DFT results

Compound; System; Theory; Remark; Nuclear quadrupole coupling constant C_Q of ¹⁷O [MHz]; EFG asymmetry parameter η
amorphous InGaZnO4 with a low mass density of 4.75 g cm⁻³; "O atom (bonded to 2 Ga and 2 Zn; 3.72 Å from the defect) at interstitial H (charge -1; as a hydroxyl; nearest metals Ga at 2.4 Å, Ga at 2.5 Å, Zn at 2.5 Å, Zn at 3.2 Å and In at 3.4 Å)"; r²SCAN; "such values missed their lab check; a learned potential made the glass; metals trap two of the electrons, and in HSE06 such forms are almost never as stable as charge +1; includes a lasting rearrangement of the glass; the sign means little, as η is near 1"; -2.21; 0.94